| Formula | System | Method | Remark | Quadrupole coupling constant C_Q of ¹¹⁵In [MHz] |
|---|---|---|---|---|
| amorphous InGaZnO4 | In atom (bonded to 4 O and 1 H; to 6 O without the defect; 2.01 Å from the defect) at an O vacancy holding two H (charge 0; as two H on metals; the missing O was bonded to 3 In and 1 Zn; nearest metals Zn at 1.9 Å, In at 2.2 Å, In at 2.2 Å, In at 2.3 Å and Zn at 3.0 Å) | HSE06 on r²SCAN geometries | such values missed their lab check, which had only other elements; a learned potential made the glass | 252 |